DFT results

DFT (PBE) gives Ca2BiTaO6 [I4/m] a ΔEf of -2.46 eV per atom.
DFT (PBE) gives NbTiSiGe [Pmmm] a ΔEf of -0.37 eV per atom.
PBE+U gives Na2NiVO4 [Imma] a ΔEf of -1.98 eV per atom.
DFT (PBE) gives Y3Sc4N7 [C2/m] a ΔEf of -1.79 eV per atom.
RPBE predicts that ordered GaSn0.75Si0.25 [I-42m] (remark: doubtful: it includes the strain energy of another functional's geometry) has a ΔEf of 0.17 eV per atom.
DFT (PBE) gives GeGa2Te4 [I-4m2] a ΔEf of -0.07 eV per atom.
PBE+U predicts that SrSm2MnO5 [P4/mbm] has a ΔEf of -3.14 eV per atom.
DFT (PBEsol) gives ordered Ga0.4Al0.6 [Immm] a ΔEf of 0.01 eV per atom.